According to DD-RSH-CAM, Mn on In's site in RbIn5S8 [C2/m] (site 4i at 0.15 0 0.42) (remark: further charges may be stable) has a trap level E_t − E_v (−/3+) of 0.77 eV and a trap depth E_c − E_t (−/3+) of 1.97 eV.